DFT results

amorphous InGaZnO4 with 6.9 OH/nm², band of the symmetric C-H stretch of CH2 bonded to C and N (2 modes per cell) at the reacting site before the step O-SiH2(NEt2)* + H2O → O-SiH2(OH)* + HNEt2 (earlier: SiH2(NEt2)2 binds at O-H and loses NEt2 as HNEt2), cell area 1.2 nm² by r²SCAN+rVV10 (remark: one small patch, and a learned potential made the glass) → mean internuclear distance r of the bonds taking part in the stretch 1.097 Å, longitudinal interatomic force constant (Cartesian IFC) of the bond 28.4 eV/Å²
(101)-oriented alpha-cristobalite SiO2 with 4.9 Q3 Si-OH surface sites per nm², band of the Si-Si stretch of Si bonded to three Cl and Si (mixed with the symmetric Si-Cl stretch of Cl bonded to Si; one mode per cell) at the reacting site after the step O-SiMe3* + Si2Cl6 → O-Si(SiCl3)Cl2* + SiMe3Cl (earlier: SiMe3(NMe2) binds at O-H and loses NMe2 as HNMe2; SiCl3 = trichlorosilyl), cell area 1.6 nm² by GGA-PBEsol (remark: the product may have lower forms) → mean internuclear distance r of the bonds taking part in the stretch 2.337 Å
β-Si3N4(0001) with 6.0 NH2 and 6.0 NH per nm², band of the Si-N stretch of NH2 bonded to Si (mixed with the motion of the slab's own bonds; 7 modes per cell) at the reacting site before the step N-H* + MoF6 → N-MoF5* + HF, 1.5 nm² cell by GGA-PBEsol (remark: other bonds also changed, which the equation doesn't show) → mean internuclear distance r of the bonds taking part in the stretch 1.732 Å
(-111) facet of monoclinic HfO2 hydroxylated to 2.3 terminal and 2.3 bridging OH sites per nm², band of the antisymmetric C-H stretch of CH2 bonded to Al and C (mixed with the antisymmetric C-H stretch of CH3 bonded to C; one mode per cell) at the reacting site after the step O-H* + AlEt3 → O-AlEt2* + C2H6, cell area 1.3 nm² by rev-vdW-DF2 (remark: the product may have lower forms) → mean internuclear distance r of the bonds taking part in the stretch 1.107 Å